Computed values

When RbNaTe in P4/nmm is calculated with r2SCAN+rVV10, the theoretical smallest direct gap including spin–orbit coupling (SOC) is 2.33 eV. When CuAu2Zn in P4/mmm is calculated with r²SCAN, the d_NN(Au–Zn) is 2.71 angstrom and the d_NN(Cu–Au) is 2.71 angstrom. We ran r²SCAN on YSc3P4 in Cmmm and found that its reflectance at a wavelength of 450 nm is 39 %, its reflectance at a wavelength of 550 nm is 40 %, its reflectance at a wavelength of 633 nm is 41 % and its reflectance at a wavelength of 650 nm is 41 %. We ran r2SCAN+rVV10 on CsFeUSe3 in Cmcm and found that its mean Cs Bader volume is 37.1 Å3, its mean Fe Bader volume is 14.3 Å3, its mean U Bader volume is 20.7 Å3 and its mean Se Bader volume is 34.5 Å3. When Ba2IF3 in P-3m1 is calculated with r2SCAN shifted to the HSE06 gap with spin–orbit coupling, the direct absorption onset at α = 1 μm⁻¹ is 5.60 eV, the theoretical onset–gap separation (E_onset − E_gap) is 0.04 eV, the direct absorption onset at α = 10 μm⁻¹ is 6.24 eV, the α at 589 nm (direct transitions only) is 0.00 per μm and the maximum theoretical PV efficiency for a 0.5-micrometer-thick absorber (direct absorption only) is 0.0 %. When BaNiIn6 in P4/mmm is calculated with r²SCAN, the plasma frequency ω_p is 4.81 eV, the rms electron group velocity at E_F is 8.54 ×10⁵ m/s, the figure of merit ρ_0λ is 18.7 ×10⁻¹⁶ Ω m², the ω_p,min is 3.56 eV, the maximum plasma frequency is 5.33 eV and the ρ × λ (best axis) is 15.3 ×10⁻¹⁶ Ω m². When ordered Mg0.5Zn1.5Pt in P6/mmm is calculated with r²SCAN, the reflectance at a wavelength of 450 nm is 58 %, the reflectance at a wavelength of 550 nm is 65 %, the reflectance at a wavelength of 633 nm is 66 % and the reflectance at a wavelength of 650 nm is 67 %. When CsAlSi in P4/nmm is calculated with r2SCAN+rVV10, the plasma frequency ω_p is 2.06 eV, the rms electron group velocity at E_F is 5.20 ×10⁵ m/s, the figure of merit ρ_0λ is 67.4 ×10⁻¹⁶ Ω m², the ω_p,min is 0.35 eV, the maximum plasma frequency is 2.51 eV and the ρ × λ (best axis) is 45.6 ×10⁻¹⁶ Ω m². When CuCr4TiSe8 in F-43m is calculated with r²SCAN, the plasma frequency ω_p is 1.23 eV, the rms electron group velocity at E_F is 1.68 ×10⁵ m/s, the figure of merit ρ_0λ is 62.0 ×10⁻¹⁶ Ω m² and the current spin polarisation P is 100 %. We ran r²SCAN on YPt5Ge in P4/mmm and found that its ε″ (interband, 3 eV) is 18 and its ε″ (interband, 5 eV) is 9.8. We ran r2SCAN+rVV10 on Cs2CrU2S6 in C2/m and found that its formation energy from the elements is -1.6 eV atom⁻¹. We ran r²SCAN on SrBeAs2 in Fmm2 and found that its reflectance at a wavelength of 450 nm is 30 %, its reflectance at a wavelength of 550 nm is 36 %, its reflectance at a wavelength of 633 nm is 36 % and its reflectance at a wavelength of 650 nm is 36 %. We ran r²SCAN on Y3Zr3NiTe2 in P-62m and found that its mean Y Bader volume is 17.6 Å3, its mean Zr Bader volume is 22.7 Å3, its mean Ni Bader volume is 24.9 Å3 and its mean Te Bader volume is 35.8 Å3. We ran r²SCAN on SrIn in Cmcm and found that its DOS at the Fermi level is 0.47 per eV per atom. We ran r²SCAN on Sr2CaBN3 in P4/mmm and found that its electron eff. mass (ab plane) is 0.48 m0 and its conduction-band effective mass along c is 0.22 m0. We ran r²SCAN on Pt6Cu2B in Fm-3m and found that its stiffness coefficient c11 is 306 GPa, its stiffness coefficient c12 is 189 GPa and its stiffness coefficient c44 is 34.3 GPa.